HSE06@PBE run on wurtzite gallium nitride (10-10) surface in P63mc, d_slab = 8.3 Å finished: ionisation energy = 6.54 eV; vs measured: GaN (P63mc): ionisation energy = 7.5 eV (p-type; sum of electron affinity and band gap)
DFT-PBEsol run on double perovskite barium magnesium tungstate, neutral point defect Mg_i, periodic cell with 30 atoms finished: displacement d_max of the most displaced host atom = 0.550 Å
DFT (r2SCAN) run on Pb2Si3Ge5 in Imm2 finished: volume per atom = 24.8 Å³ per atom
PET-OMAD-S (machine-learned potential) run on Ag3Bi in Pm-3m, point defect Cd_Bi, substitution level 1/8 finished: substitution energy = -0.35 eV
DFT (r2SCAN) run on Si3Sn (001) surface in Cmcm, d_slab = 4.0 Å, hydrogen termination finished: conduction band minimum below the vacuum level = 2.90 eV
DFT (LDA) run on RuIr3O8 in Cmmm, Bi substituting for Ir (site 2 of 2), sublattice concentration 1/6 finished: substitution energy = 1.53 eV
DFT (r2SCAN) run on Br4CoZn, nanosheet finished: conduction band minimum below the vacuum level = 5.28 eV
DFT-PBEsol run on purple gold (AuAl2), (111)-oriented surface, d_slab = 10.4 Å finished: electronic density of states near the Fermi level (within about 0.2 eV) = 0.524 states/eV per atom
vdW-DF-cx run on CGeSiSn in P63mc, point defect Al_Ge, substitution level 1/8 (remark: doubtful: it includes the strain energy of another functional's geometry) finished: substitution energy = 0.63 eV
DFT-PBE run on BaCaMo2O8 in I-4 (remark: doubtful) finished: electron effective mass = 2.31 m_0
DFT-PBEsol run on Ru3Pd in Pm-3m finished: bulk modulus = 309 GPa
hybrid DFT (HSE06) run on CuPt-ordered As2GaIn finished: calculated largest energy gap near the Fermi level = 0.617 eV, calculated energy gap between occupied and unoccupied states = 0.617 eV; vs measured: Ga0.5In0.5As (alloy, F-43m): band gap = 0.72 eV (polycrystal, 300 K, direct, n = 5e16 to 2.5e18 cm-3, photoconductivity)
EAM (force field) run on Ag2Mg (001) surface in Cmcm, d_slab = 9.5 Å finished: surface energy σ = 0.72 J/m²
DFT (LDA) run on BrPZn2 in P3m1, nanosheet, 1L (remark: doubtful: it includes the strain energy of another functional's geometry) finished: formation energy from the elements = -0.38 eV/atom
SevenNet-0 (machine-learned potential) run on MgO8Rh4Zn in F-43m, neutral point defect Mg_Rh, 28-atom supercell, elemental reference states finished: E_f = -4.62 eV
DFT-PBEsol run on AsCd2Cl in P3m1 finished: lattice constant a = 4.434 Å, cell length c = 6.737 Å, density ρ = 4.854 g/cc, mean nearest-neighbour distance = 2.605 Å, minimum interatomic distance = 2.541 Å
DFT (LDA) run on C2GeSi3 (110) surface in C2221, d_slab = 13.7 Å (remark: doubtful: it includes the strain energy of another functional's geometry) finished: surface energy σ = 1.58 J/m²
PET-MAD-S 1.6 (machine-learned potential) run on PdPtSi2 in Pmc21 finished: frequency of the lowest Γ-point optical mode (negative values denote imaginary frequencies) = 46.53 cm-1
DFT-PBE run on Sr2CuO2Br2 in I4/mmm finished: calculated energy band gap = 0.00 eV
PBE+D3(BJ) run on CdCl4Zn in C2/m, nanosheet, 1L finished: ionisation energy = 7.86 eV
DFT-PBEsol run on As2GaIn2Sb in Cm (remark: without LO-TO splitting) finished: highest phonon wavenumber at q = 0 (without LO–TO splitting) = 244 cm-1
DFT-PBE run on CaO6SrTi2, (100) thin film, t ≈ 8 Å, outermost O atoms replaced with Se finished: mean nearest-neighbour distance = 2.096 Å, geometric thickness (center to center of the outermost atoms) = 9.153 Å, nearest-neighbour separation between a substitutional atom and the host film = 2.410 Å
DFT (r2SCAN) run on As2GePb in Cm, nanosheet, 1L (remark: doubtful) finished: ionisation energy = 5.17 eV
DFT (r2SCAN) run on MgSSeZn (11-20) surface in R3m, d_slab = 8.0 Å finished: ionisation energy = 6.29 eV